Computed values

compound, space group, theory, bulk modulus B0 [GPa]
TaYN2O, No. 46, SevenNet-0 (machine-learned potential), 199